Formula, Space group, Case, Theory, Density [g cm⁻³], Average nearest-neighbour interatomic distance [angstrom], Shortest bond length from Sc to its first coordination sphere [angstrom], Maximum first-shell bond length around scandium [angstrom], Strain along the (001) plane normal [%]
LiScPtSn, F-43m, +2% biaxial strain in the (001) plane, r2SCAN meta-GGA, 8.736, 2.827, 2.827, 2.827, -2.070